Computed values

Q: What does LDA (VWN) give for Co₃CuNbTa (No. 160) (+3% (0001) biaxial strain)?
A: The theoretical band-gap energy is 0.00 eV.

Q: What does HSE06 give for spinel GeNi₂O₄ (-1% (001) biaxial strain)?
A: The theoretical band-gap energy is 3.79 eV.

Q: What does SCAN give for LiYS2 (R-3m)?
A: The theoretical band-gap energy is 2.36 eV.

Task: estimate the HISS result for CdMg₄Se₆Zn (No. 10).
Answer: theoretical band-gap energy 1.92 eV

Task: estimate the HSE06 result for La₂Rb₂SSe₃ (No. 156) (at the lattice parameters of Cs₂La₂SSe₃).
Answer: theoretical band-gap energy 3.11 eV

Q: What does HSE06 give for AlCu₄Mg₃ (No. 123)?
A: The theoretical band-gap energy is 0.00 eV.

Q: What does HSE06 give for GaOSc₃ (No. 221) (at the lattice parameters of Sc₃FeO)?
A: The theoretical band-gap energy is 0.00 eV.

Task: estimate the PBEsol result for Ca₂Mg₆Sb₆Sr (No. 162).
Answer: theoretical band-gap energy 0.76 eV